Simulation summary

[r2SCAN] Cs2KRhCl6 (Fm-3m, No. 225), Ba_K, site fraction 1/4: unit-cell parameter a = 10.70 Å, mean distance between the dopant and its 6 nearest neighbours = 2.939 Å, ΔV_atom/V_atom = 1.550 %
[r2SCAN] Ga2AlN2As (P3m1, No. 156), Cd_Al (3-fold site), site fraction 1/6: unit-cell parameter a = 3.408 Å, c-axis lattice parameter = 17.39 Å, mean distance between the dopant and its 3 nearest neighbours = 2.331 Å, ΔV_atom/V_atom = 1.784 %
[r2SCAN] NbVGe2Sb2 (P4mm, No. 99): unit-cell parameter a = 3.683 Å, c-axis lattice parameter = 8.059 Å
[r2SCAN] stannite Cu2HgSiTe4 (I-42m), C substituting for Si, 1 in 4: unit-cell parameter a = 6.135 Å, c-axis lattice parameter = 11.57 Å, mean distance between the dopant and its 4 nearest neighbours = 2.270 Å, ΔV_atom/V_atom = -2.853 %
[r2SCAN] La4YSe5 (I4/mmm, No. 139), P_Se (next to 6 La), site fraction 1/25: unit-cell parameter a = 4.274 Å, c-axis lattice parameter = 30.18 Å, mean distance between the dopant and its 6 nearest neighbours = 2.932 Å, ΔV_atom/V_atom = -0.106 %
[r2SCAN] CaAg2In5 (Immm): unit-cell parameter a = 4.349 Å, unit cell dimension b = 8.266 Å, c-axis lattice parameter = 10.88 Å
[HSE06] KGeH3 (P21/m): unit-cell parameter a = 4.828 Å, unit cell dimension b = 5.453 Å, c-axis lattice parameter = 7.001 Å, crystallographic density D_x = 2.197 g cm⁻³, average nearest-neighbor distance ⟨d_NN⟩ = 1.860 Å, conventional unit-cell parameter β = 109.7 degrees
[PBEsol] Ga2AlAs3 (I-4m2, No. 119), at a (001) biaxial strain of -1.2%: unit-cell parameter a = 3.963 Å, c-axis lattice parameter = 17.30 Å
[r2SCAN] Nb5Ir4Zn (P4/mmm, No. 123), Sc_Nb (site 2 of 3), site fraction 1/20: unit-cell parameter a = 2.874 Å, c-axis lattice parameter = 19.28 Å, mean distance between the dopant and its 12 nearest neighbours = 2.826 Å, ΔV_atom/V_atom = 0.342 %
[r2SCAN] TiRu4Ge3 (I4/mmm, No. 139): unit-cell parameter a = 4.262 Å, c-axis lattice parameter = 12.06 Å, crystallographic density D_x = 10.15 g cm⁻³, average nearest-neighbor distance ⟨d_NN⟩ = 2.590 Å, shortest interatomic distance d_min = 2.578 Å
[r2SCAN] V3Mo3Si2 (R32): unit-cell parameter a = 6.753 Å, c-axis lattice parameter = 8.270 Å, crystallographic density D_x = 7.577 g cm⁻³, average nearest-neighbor distance ⟨d_NN⟩ = 2.449 Å, shortest interatomic distance d_min = 2.388 Å
[r2SCAN+D3(BJ)] 4H(a)-TaSe2, Ga_Ta (site 3 of 3), site fraction 1/12: unit-cell parameter a = 3.479 Å, c-axis lattice parameter = 25.31 Å, mean distance between the dopant and its 6 nearest neighbours = 2.854 Å, ΔV_atom/V_atom = 0.517 %